At the r2SCAN with semicore states level, an O atom (bonded to 1 In and 2 Ga at 1.81 to 2.14 Å) in amorphous InGaZnO4 of low density (5.24 g/cm³) (defect-free, quenched sample 2) (remark: such values missed their lab check; a learned potential made the glass) shows a quadrupole coupling C_Q of ¹⁷O of 5.19 MHz.